First-principles data

hybrid DFT (HSE06) predicts that AlCu2InSe4 (space group #82) has a theoretical energy gap of 1.47 eV.